First-principles data

orthorhombic RhSi (rhodium monosilicide) in Pnma, (201) surface, outer planes as cut: Si/Si/Rh/RhSi at depths of 0.0/0.4/0.7/1.0 Å, axes: 5.6 × 3.1 × 6.4 Å | RPBE//rev-vdW-DF2 (remark: not checked against measurements) | E_vac − E_F: 4.8 eV
4H-carborundum, interstitial platinum, lowest-energy configuration for each charge state | HSE06 hybrid DFT (remark: not checked against measurements) | E_f(strained) − E_f(unstrained) for q = +2 at E_F = E_VBM, hydrostatic ΔV/V_0 = -1.5%: 460 meV | E_f(strained) − E_f(unstrained) for q = +2 at E_F = E_VBM, hydrostatic ΔV/V_0 = +1.5%: -445 meV | formation energy at -2% (001) biaxial strain relative to the unstrained crystal, charge state +2, Fermi level at the valence band maximum: 1277 meV | formation energy at +2% (001) biaxial strain relative to the unstrained crystal, charge state +2, Fermi level at the valence band maximum: -857 meV | strain-induced shift in formation energy for the lowest-energy defect orientation, uniaxial stress along [100], -1% strain, q = +2, E_F = E_VBM: 339 meV | strain-induced shift in formation energy for the lowest-energy defect orientation, uniaxial stress along [100], +1% strain, q = +2, E_F = E_VBM: -156 meV
the gas-phase dissociative ionization e⁻ + ZnMeCl → ZnCl + CH3⁺ + 2 e⁻ | ωB97M-V//ωB97X-D3(BJ) (remark: not checked against measurements) | minimum energy thermochemically required for the reaction at 0 K: 12.96 eV
Si (elemental silicon), interstitial rhenium, charge -1, spin 1, about Td symmetry, nucleus: Si with 4 Si at 2.35 to 2.36 Å, 4.49 Å from the atom with the most spin, mean of 12 alike | HSE06 hybrid DFT (remark: sensitive to the k-mesh; the isotropic part lacks core polarization) | smallest-magnitude principal value of the ²⁹Si hyperfine tensor: -11.9 MHz | ²⁹Si A-tensor principal component of second-largest magnitude: -11.9 MHz | ²⁹Si HF tensor principal value A_ii (largest in magnitude): -12.5 MHz
Ga2O3 in the amorphous state, O atom (bonded to 4 Ga; 3.46 Å from the defect) at interstitial H (charge -1; as H on metal; nearest metals Ga at 1.6 Å, Ga at 2.5 Å, Ga at 2.6 Å, Ga at 2.8 Å and Ga at 3.7 Å) | HSE06 on r²SCAN geometries (remark: such values missed their lab check; a learned potential made the glass; usually not the lowest form at this charge; includes a lasting rearrangement of the glass) | ¹⁷O quadrupole coupling constant (C_Q): 2.83 MHz
IrF6(ads) → IrF5(ads) + F(ads) on Ir(111) at a CH3 precoverage of 5.8 nm⁻², 1.03 nm² surface supercell | optB88-vdW//rev-vdW-DF2 (remark: the same calculation in rev-vdW-DF2 missed its lab check on clean surfaces' barriers; the saddle has no imaginary mode on a rigid slab) | reaction barrier measured from the adsorbed reactant: 0.38 eV | transition-state energy referenced to the vapor-phase reactant: -2.45 eV | transition-state energy relative to that on the clean surface, both referenced to the gas phase: -0.11 eV
gaseous Zr(OtBu)⁺, triplet, cation of: (tert-butoxo)zirconium | PBE0-D3(BJ)//ωB97X-D3(BJ) (remark: the singlet is spin-contaminated, so the true gap is probably about twice this) | electronic energy difference (singlet minus triplet): 0.23 eV
a-InGaZnO (In:Ga:Zn = 2:1:2), Zn atom (with a share of the trapped electrons; neighbours O at 2.02, 2.07 and 2.08 Å; nearest metal Zn at 2.51 Å; 1.6 Å from the defect) at an O vacancy (charge 0; the missing O was bonded to 2 In and 2 Zn; nearest metals Zn at 1.6 Å, Zn at 1.7 Å, In at 1.9 Å, In at 2.6 Å and Ga at 3.4 Å) | r2SCAN meta-GGA (remark: a learned potential made the glass) | increase in s-electron count within the atomic sphere relative to the same atom without the defect: 0.06
fragmentation of an isolated SnH2(PH3) molecule into SnH2⁻ and PH3 upon electron attachment | r²SCAN-D4//ωB97X-D3(BJ) (remark: not checked against measurements) | minimum energy thermochemically required for the reaction at 0 K: -0.61 eV
cubic RuSi (ruthenium monosilicide) in Pm-3m, nickel substituting for ruthenium | LAK + defect scattering theory (remark: not checked against measurements) | specific residual resistivity (dilute limit): 3.10 μΩ cm per at.%
a-InGaZnO (In:Ga:Zn = 1:1:2), O atom (bonded to 2 Ga and 1 Zn; 3.23 Å from the defect) at an O vacancy (charge +2; the missing O was bonded to 2 Ga and 1 Zn; nearest metals Ga at 2.1 Å, Zn at 2.4 Å, Zn at 3.1 Å, Ga at 3.2 Å and Zn at 3.5 Å) | r2SCAN meta-GGA (remark: such values missed their lab check; a learned potential made the glass) | ¹⁷O quadrupole coupling constant (C_Q): 5.43 MHz | quadrupole asymmetry parameter η: 0.13
amorphous-phase Al3Ta, amorphized by a melt-quench cycle | r²SCAN on PBEsol geometries (remark: a learned potential made the glass) | density of states at the Fermi energy N(E_F): 0.41 states/(eV atom) | energy above the I4/mmm crystal: 0.306 eV/atom